DFT results

With optB88-vdW//rev-vdW-DF2, we obtain for the surface reaction SiFN(CH₃)₂_ads → N(CH₃)₂_ads + SiF_ads on tetragonal WSi₂(112), Si termination (remark: not checked against measurements; the surface itself rearranges) a surface reaction energy ΔE, each adsorbate in its own cell of 0.08 eV.

With RPBE//rev-vdW-DF2, we obtain for the reaction CH3C(CH2)C(CH2)(CH3)O* → dmbd* + O* on Ru(0001) (dmbd: 2,3-dimethylbutadiene) (remark: not checked against measurements) a surface reaction energy ΔE, each adsorbate in its own cell of -1.16 eV.

With RPBE//rev-vdW-DF2, we obtain for the dissociation of adsorbed CH₃C(C)OH into adsorbed CH₃C(C)O and adsorbed H on the Ru/Si-terminated (110) surface of CsCl-type RuSi (remark: not checked against measurements) a surface reaction energy ΔE, each adsorbate in its own cell of 0.15 eV.

Calculations on the reaction Si-O + CH3OH → Si-OCH3 + H-O of one molecule with one Si-O bond in glassy SiO₂ (arithmetic mean across 3 typical bonds) with PBE0-D3(BJ) on r²SCAN+rVV10 geometries (remark: the same calculation in r2SCAN+rVV10 missed its lab check on reaction energies; a learned potential made the glass) yield a reaction energy ΔE referenced to the isolated molecule and the bare glass, negative if favorable of 0.68 eV.